one-shot HSE06 on r2SCAN+rVV10 orbitals and geometries gives a free-standing HfO2 slab (parent phase: polar orthorhombic Pca21, orientation: (001), cation layers: 2) (polar axis along c, 2 H2O adsorbed on each surface and 1 H⁺ transferred from the positive to the negative surface per 26 Å² cell) (remark: this method missed its lab check; sensitive to the arrangement of H; the k-mesh can miss a band edge) an ionization energy from the bulk VBM at the positive polar surface of 6.79 eV and a bulk-referenced ionization potential of the negatively polarized surface of 6.93 eV.

r2SCAN+rVV10 gives a free-standing (111) film of 5 cation layers cut from polar orthorhombic (Pca21) Hf0.5Zr0.5O2 (polar axis c, Hf and Zr in alternate planes, with 2 × (O replaced by 2 F) on each face per 45 Å² cell) (remark: not checked against measurements; the k-mesh can miss a band edge) an ionization potential of the positively poled surface of 5.95 eV, an ionization energy of the negative polar surface of 9.11 eV, a P+ surface electron affinity of 2.94 eV, a χ (P⁻ surface) of 6.10 eV and a theoretical band gap (counting any surface states) of 3.01 eV.

HSE06 on r2SCAN+rVV10 geometries predicts that a free-standing (001) film of 7 cation layers cut from polar orthorhombic (Pca21) ZrO2 (polar axis c, bare, faces named by its polarization as cut) (remark: not checked against measurements; the film left that phase as it relaxed, and what it became depends on the search; the k-mesh can miss a band edge) has an ionization potential of the positively poled surface of 8.12 eV, an ionization energy of the negative polar surface of 8.06 eV, a P+ surface electron affinity of 3.05 eV, a χ (P⁻ surface) of 3.00 eV and a theoretical band gap (counting any surface states) of 5.06 eV.